Calculated properties

clean Ru(0001), tetrakis(dimethylamido)hafnium adsorbed on a full inhibitor layer of iodoethane (bound by EtI → C2H4* + I* + ½ H2; 2.5 per nm²), in-plane cell area 1.57 nm² by transition-state theory on optB88-vdW//r2SCAN+rVV10 (remark: not checked against measurements; with estimated vibrations) → Arrhenius activation energy for molecular desorption (250 °C) 0.96 eV, log10 of the first-order rate constant for molecular desorption in s⁻¹ at 150 °C 7.6, log10 of the first-order rate constant for molecular desorption in s⁻¹ at 250 °C 9.8, log10 of the first-order rate constant for molecular desorption in s⁻¹ at 350 °C 11.3
a Si vacancy near the interface of Si3N4 on Si(001), 5.5 Å into the Si from interface 2, at a site bonded to 4 Si by HISS (remark: one site in one model; shallow levels aren't counted) → thermodynamically stable charge state with the Fermi level at the Si valence band maximum 0.00 e, most stable charge state for a Fermi level at the Si conduction-band edge -1 e